Simulation summary

Task: estimate the r2SCAN+U result for CaMn(SeO4)2 (space group I-4m2).
Answer: E_f -1.57 eV/atom

Q: What does r²SCAN give for Ba2MgO3 (space group C2/c)?
A: The E_f is -2.80 eV/atom.

Q: What does r²SCAN give for InSr2F7 (space group P2_1/c)?
A: The E_f is -3.70 eV/atom.

Q: What does r²SCAN give for AlCa3N3 (space group P2_1/c)?
A: The E_f is -1.21 eV/atom.

Measurements on SiO2 (phase not stated) find a formation enthalpy of -910.9 kJ/mol (298 K).
Task: estimate the r²SCAN result for moganite (SiO2) (space group C2/c).
Answer: E_f -3.02 eV/atom

Q: What does r²SCAN give for SnCa2O2S2 (space group C2/m)?
A: The E_f is -2.14 eV/atom.

Task: estimate the r²SCAN result for orthorhombic TiNd2O5.
Answer: E_f -3.63 eV/atom

Task: estimate the r²SCAN result for MgLi2Br4 (space group Cmmm).
Answer: E_f -1.73 eV/atom

Q: What does r²SCAN give for Al2Ga2GeO8 (space group C2/m)?
A: The E_f is -2.50 eV/atom.

Task: estimate the r2SCAN+rVV10 result for AlSiS (space group R-3m).
Answer: E_f -0.68 eV/atom

Task: estimate the r2SCAN+rVV10 result for DyTlTe2 (space group R-3m).
Answer: E_f -1.24 eV/atom

Q: What does r²SCAN give for Mn3Ba2Sb2O2 (space group I4/mmm)?
A: The E_f is -1.50 eV/atom.